According to HISS, L10 NiPd (remark: doubtful: it relaxed to a cell whose proportions differ from the given one's by over 8%) has a magnetic moment per atom of 0.8 μ_B/atom.
At the HSE06 level, TiCrNiAl (F-43m) shows a magnetic moment per atom of 1.2 μ_B/atom.
According to HISS, tetragonal Ir2 Mn1 Ru1 V2 (I4mm) has a magnetic moment per atom of 1.2 μ_B/atom.
According to LDA, orthorhombic Al1 Ga2 Mn3 (Cmmm) (under +3% shear between [010] and [001]) has a magnetic moment per atom of 1.2 μ_B/atom.